First-principles data

Ru3CoAgAl5 (Cm), Pd substituting for Ru (next to 1 Ag, 7 Al, 2 Co and 4 Ru), 1 in 9 by r²SCAN+rVV10 (remark: doubtful: it includes the strain energy of another functional's geometry) -> substitution energy E_sub 0.22 eV
Ag2HPS4 (P1), substitutional As impurity at the P site (As_P), substituted fraction x = 1/4 by GGA-PBEsol -> substitution energy E_sub 0.95 eV
Zr3Hf3C4N2 (P-3m1), substitutional O impurity at the N site (O_N), substituted fraction x = 1/6 by HSE -> substitution energy E_sub -1.68 eV
Cr2Nb2HfN5 (R3m), substitutional Mo impurity at the Cr site (Mo_Cr) (site 1 of 2), substituted fraction x = 1/8 by PET-OMat-S (machine-learned potential) -> substitution energy E_sub 0.39 eV